Calculated properties

| crystal | symmetry | theory | electron density-of-states effective mass [m0] | minimum interband spacing to the next-higher band over near-edge electron states [eV] | m*_e along the lightest axis [m0] | vertical energy gap from the conduction band edge to the next band up [eV] | hole DOS mass [m0] | minimum splitting between the top two valence bands near the VBM [eV] |
|---|---|---|---|---|---|---|---|---|
| Na2MnI2Br2 | Cmmm | r²SCAN+U | 4.42 | 0.38 | 0.57 | 0.44 | 4.56 | 0.49 |